{"compound": "hydrogenated amorphous silicon carbonitride (SiCN:H) with 39% H (modelled as Si36N22C28H54)", "system": "reaction Si-N + HF → Si-F + H-N of one molecule with one Si-N bond, at one 1.77 Å bond picked for a low transition state, with the attacked Si bonded to 1 H and 3 N, and the leaving N to 1 H and 2 Si at angles of 114° and 126° to the bond, at the transition state", "method": "r2SCAN+rVV10", "remark": "the glass is a bond-switching model; the highest of 2 saddles", "ν_imag (rest of the glass frozen) [1/cm]": 141, "distance between the attacked Si and the leaving N [angstrom]": 1.94, "separation between the Si under attack and the incoming molecule's F [angstrom]": 2.55, "distance of the transferred hydrogen atom from the molecule's fluorine atom [angstrom]": 1.90, "interatomic distance between the departing N and the migrating H [angstrom]": 1.03}